Calculated properties

With DFT-PBEsol, we obtain for tetragonal Sc-Au-Ga compound Sc3AuGa2 (P4/mmm) a lowest q = 0 optical phonon frequency ν_opt (minus sign if imaginary) of 70.99 cm^-1.
Calculations on CaAg2In (Fm-3m) (at 1.5 GPa) with PET-MAD-S 1.6 (machine-learned potential) yield a lowest q = 0 optical phonon frequency ν_opt (minus sign if imaginary) of 79.27 cm^-1.